[transition-state theory on rev-vdW-DF2//r2SCAN+rVV10] Si₀.₅Ge₀.₅(100) (2×1) reconstruction with one H on each atom of the dimers, etch step (*Ge)2(*SiH)GeH + HF(g) + HF(g) → (*Ge)2(*SiH)GeF + HF(g) + H2(g) (HF replacing H, with a second HF as the proton's relay), 1.22 nm² cell (remark: r2SCAN+rVV10 missed its lab check on barriers; one random arrangement of the alloy): log10 of the rate constant of crossing the barrier in s⁻¹ (from the adsorbed state, 25 °C) = -1.4, log10 of the rate constant of crossing the barrier in s⁻¹ (from the adsorbed state, 250 °C) = 4.1, log10 of the rate constant of crossing the barrier in s⁻¹ (from the adsorbed state, 600 °C) = 7.0
[transition-state theory on HSE06-D3(BJ)//r2SCAN+rVV10 with a CCSD(T) cluster correction] otherwise chlorine-covered silicon (001)-(2×1) surface, reaction Si2H6(g) → SiH3* + SiH3* (dissociative adsorption) at the two atoms of one dimer (bare Si and bare Si), 2.36 nm² cell (remark: r2SCAN+rVV10 missed its lab check on barriers): log10 of the rate constant of crossing the barrier in s⁻¹ (from the adsorbed state, 800 °C) = 9.7, log10 of the rate constant of crossing the barrier in s⁻¹ (from the adsorbed state, 1000 °C) = 10.1
[transition-state theory on rev-vdW-DF2//r2SCAN+rVV10] otherwise H-covered Si(001)-2×1, with one Sb atom just under the site, reaction SiHCl3(g) → SiHCl2* + Cl* (dissociative adsorption) at the two atoms of one dimer (bare Si and bare Si), 2.36 nm² cell (remark: r2SCAN+rVV10 missed its lab check on barriers; a lower path may exist): log10 of the rate constant of crossing the barrier in s⁻¹ (from the adsorbed state, 800 °C) = 10.6, log10 of the rate constant of crossing the barrier in s⁻¹ (from the adsorbed state, 1000 °C) = 10.9
[transition-state theory on RPBE//r2SCAN+rVV10] clean monoclinic HfO₂(-111), reaction HfCl3* → HfCl2* + Cl* (further dissociation; following HfCl4 → HfCl3* + Cl*; the grafted Hf is bonded to two O of the surface), 1.31 nm² cell (remark: not checked against measurements): log10 of the rate constant of crossing the barrier in s⁻¹ (from the start of the path, 100 °C) = 3.8, log10 of the rate constant of crossing the barrier in s⁻¹ (from the start of the path, 200 °C) = 5.6, log10 of the rate constant of crossing the barrier in s⁻¹ (from the start of the path, 300 °C) = 6.7, log10 of the rate constant of crossing the barrier in s⁻¹ (from the start of the path, 400 °C) = 7.5
[transition-state theory on r2SCAN+rVV10] amorphous SiO₂ slab with an areal density of 4.1 OH per nm², etch step (*O)SiF3 + HF(g) + NH3(g) → *OH + NH3(g) + SiF4(g) (HF breaking the last Si-O back bond, with NH3 as the proton's relay; once the site has reacted with 2 HF), at a site where one Si atom starts bonded to F at 1.56, F at 1.57, F at 1.57, O at 1.60 Å, 1.45 nm² cell (remark: this method missed its lab check on barriers; one patch of a glass that a learned potential made; one site of one small amorphous model; the products lie above the transition state; the surface is metastable, as it has a lower form): log10 of the rate constant of crossing the barrier in s⁻¹ (from an intermediate, 25 °C) = 4.8, log10 of the rate constant of crossing the barrier in s⁻¹ (from an intermediate, 250 °C) = 8.6, log10 of the rate constant of crossing the barrier in s⁻¹ (from an intermediate, 600 °C) = 10.6
[transition-state theory on r2SCAN+rVV10] AlN(10-10), with one NH2 on each top Al and one H on each top N, reaction N-H* + AlEt3 → N-AlEt2* + C2H6 (first ligand exchange), 0.93 nm² cell (remark: this method missed its lab check on barriers): log10 of the rate constant of crossing the barrier in s⁻¹ (from the adsorbed state, 100 °C) = -1.2, log10 of the rate constant of crossing the barrier in s⁻¹ (from the adsorbed state, 200 °C) = 1.6, log10 of the rate constant of crossing the barrier in s⁻¹ (from the adsorbed state, 300 °C) = 3.4, log10 of the rate constant of crossing the barrier in s⁻¹ (from the adsorbed state, 400 °C) = 4.6
[transition-state theory on ωB97M-V//r2SCAN+rVV10] β-Si3N4(0001) with 6.0 NH2 and 6.0 NH per nm², reaction N-SiH2Cl* + N2H4 → N-SiH2(NHNH2)* + HCl (co-reactant's ligand exchange; following N-H* + SiH2Cl2 → N-SiH2Cl* + HCl; the grafted Si is bonded to one NH of the surface), 1.50 nm² cell (remark: r2SCAN+rVV10 missed its lab check on barriers; the products lie above the transition state): log10 of the rate constant of crossing the barrier in s⁻¹ (from the adsorbed state, 300 °C) = 6.0, log10 of the rate constant of crossing the barrier in s⁻¹ (from the adsorbed state, 400 °C) = 6.7
[transition-state theory on RPBE//r2SCAN+rVV10] Ru(0001) with 1.0 Cl per nm² on its terrace, etch step *Ru + *Cl → RuCl(g) (the Ru is an adatom, and takes Cl from the terrace), 1.01 nm² cell (remark: not checked against measurements; a structure isn't fully relaxed; the products lie above the transition state): log10 of the rate constant of crossing the barrier in s⁻¹ (25 °C) = 6.2, log10 of the rate constant of crossing the barrier in s⁻¹ (250 °C) = 9.2, log10 of the rate constant of crossing the barrier in s⁻¹ (600 °C) = 10.8
[transition-state theory on rev-vdW-DF2//r2SCAN+rVV10] clean GaN(10-10), strained by +3.0% in its plane, reaction NH3(g) → NH2* + H* (dissociative adsorption; NH2 goes to the Ga atom and H to the N atom) at two bonded surface atoms (bare Ga and bare N), 1.40 nm² cell (remark: r2SCAN+rVV10 missed its lab check on barriers): log10 of the rate constant of crossing the barrier in s⁻¹ (from the adsorbed state, 700 °C) = 9.9, log10 of the rate constant of crossing the barrier in s⁻¹ (from the adsorbed state, 900 °C) = 10.4, log10 of the rate constant of crossing the barrier in s⁻¹ (from the adsorbed state, 1100 °C) = 10.9
[transition-state theory on rev-vdW-DF2//r2SCAN+rVV10] H-precovered Si₀.₇₅Ge₀.₂₅(001)-(2×1), reaction site excepted, under −1.0% epitaxial strain to match Si, reaction SiH2Cl2(g) → SiH2Cl* + Cl* (dissociative adsorption) at the two atoms of one dimer (bare Si and bare Si), 2.36 nm² cell (remark: r2SCAN+rVV10 missed its lab check on barriers; one random arrangement of the alloy): log10 of the rate constant of crossing the barrier in s⁻¹ (from the adsorbed state, 800 °C) = 11.3, log10 of the rate constant of crossing the barrier in s⁻¹ (from the adsorbed state, 1000 °C) = 11.4
[transition-state theory on ωB97M-V//r2SCAN+rVV10] hydroxylated α-Al₂O₃(0001) surface (15.3 bridging OH nm⁻²), reaction O-H* + Hf(NEt2)4 → O-Hf(NEt2)3* + HNEt2 (first ligand exchange), 1.37 nm² cell (remark: r2SCAN+rVV10 missed its lab check on barriers; a higher saddle may lie on the way): log10 of the rate constant of crossing the barrier in s⁻¹ (from the adsorbed state, 100 °C) = 4.2, log10 of the rate constant of crossing the barrier in s⁻¹ (from the adsorbed state, 200 °C) = 6.0, log10 of the rate constant of crossing the barrier in s⁻¹ (from the adsorbed state, 300 °C) = 7.2, log10 of the rate constant of crossing the barrier in s⁻¹ (from the adsorbed state, 400 °C) = 8.0
[transition-state theory on RPBE//r2SCAN+rVV10] Ge(110) surface with each topmost Ge atom bonded to one H atom, etch step (*Ge)(*GeH)2GeF + HF(g) + NH3(g) → (*Ge)(*GeH)GeF2 + *GeH2 + NH3(g) (HF breaking the Ge-Ge chain bond, with NH3 as the proton's relay), 1.36 nm² cell (remark: r2SCAN+rVV10 missed its lab check on barriers): log10 of the rate constant of crossing the barrier in s⁻¹ (from the adsorbed state, 25 °C) = -27.7, log10 of the rate constant of crossing the barrier in s⁻¹ (from the adsorbed state, 250 °C) = -10.6, log10 of the rate constant of crossing the barrier in s⁻¹ (from the adsorbed state, 600 °C) = -1.4
[transition-state theory on r2SCAN+rVV10] clean Si(001)-(2×1) with one top-layer Sn neighbour that is not bonded to the reaction site, at the nearest like site, reaction SiH4(g) → SiH3* + H* (dissociative adsorption) at the two atoms of one dimer (bare Si and bare Si), 2.36 nm² cell (remark: this method missed its lab check on barriers): log10 of the rate constant of crossing the barrier in s⁻¹ (from the adsorbed state, 800 °C) = 10.9, log10 of the rate constant of crossing the barrier in s⁻¹ (from the adsorbed state, 1000 °C) = 11.0
[transition-state theory on rev-vdW-DF2//r2SCAN+rVV10] Si(001)-2x1:H, reaction H* + H* → H2(g) (recombinative desorption) at neighbouring atoms of two dimers in one row (Si-H and C-H), 2.36 nm² cell (remark: r2SCAN+rVV10 missed its lab check on barriers): log10 of the rate constant of crossing the barrier in s⁻¹ (400 °C) = -7.1, log10 of the rate constant of crossing the barrier in s⁻¹ (600 °C) = -2.3, log10 of the rate constant of crossing the barrier in s⁻¹ (800 °C) = 0.7, log10 of the rate constant of crossing the barrier in s⁻¹ (1000 °C) = 2.8
[transition-state theory on HSE06-D3(BJ)//r2SCAN+rVV10] clean Si(001)-(2×1) surface, reaction Ga (adatom) + Si (top layer) → Ga (top layer) + Si (adatom) (an adatom's exchange into the top layer), 2.36 nm² cell (remark: not checked against measurements; a bare dimer is flat rather than buckled in some state): log10 of the rate constant of crossing the barrier in s⁻¹ (400 °C) = 3.1, log10 of the rate constant of crossing the barrier in s⁻¹ (600 °C) = 5.4, log10 of the rate constant of crossing the barrier in s⁻¹ (800 °C) = 6.8, log10 of the rate constant of crossing the barrier in s⁻¹ (1000 °C) = 7.7
[transition-state theory on ωB97M-V//r2SCAN+rVV10] clean (110) surface of InP, reaction Be (adatom) + In (top layer) → Be (top layer) + In (adatom) (an adatom's exchange into the top layer), 1.47 nm² cell (remark: not checked against measurements): log10 of the rate constant of crossing the barrier in s⁻¹ (400 °C) = 8.5, log10 of the rate constant of crossing the barrier in s⁻¹ (550 °C) = 9.3, log10 of the rate constant of crossing the barrier in s⁻¹ (700 °C) = 9.8
[transition-state theory on r2SCAN+rVV10] Mo(110) with 3.6×10¹⁴ cm⁻² F adsorbed on the terrace, etch step *MoO2F + *F → MoO2F2(g) (the Mo is an adatom, and takes F from the terrace), 1.12 nm² cell (remark: not checked against measurements; the products lie above the transition state): log10 of the rate constant of crossing the barrier in s⁻¹ (from the start of the path, 25 °C) = 0.0, log10 of the rate constant of crossing the barrier in s⁻¹ (from the start of the path, 250 °C) = 5.5, log10 of the rate constant of crossing the barrier in s⁻¹ (from the start of the path, 600 °C) = 8.4